Simulation summary

According to r2SCAN+U, Co3Al2Si3O12 (Ia-3d) has a shear modulus of elasticity of 95 GPa and a tensile modulus of 244 GPa.
At the r2SCAN+rVV10 level, a (010)-oriented surface of Ag2SiTe2Se (#36) shows a surface energy σ of 0.3 J/m^2.